Computed values

crystal & case & theory & remark & Si IAO charge (ground state) [e] \\
\hline
SiO2 on the polar faces of 4H-SiC & Si atom (bonded to 1 H at 1.46 Å and 3 C at 1.87 to 1.92 Å; bonded to the added H; 0.8 Å into the 4H-SiC from the interface at the Si face (0001) of 4H-SiC) at an O vacancy with added 2 H (charge 0; 1.0 Å into the amorphous SiO2 from the interface at the Si face (0001) of 4H-SiC) in a stack & DFT-HSE06 & one small model of the interface & 0.91 \\
heteroepitaxial Si0.5Ge0.5 on Si(001) constrained to the substrate's in-plane lattice constant & Si atom (bonded to 2 Si at 2.37 Å and 1 Ge at 2.56 Å; 2.0 Å from the defect's centre; 0.8 Å into the Si from the interface) at a Si vacancy (charge 0; 0.7 Å into the Si0.5Ge0.5 from the interface) in a stack & DFT-HSE06 & one small model of the interface & 0.01 \\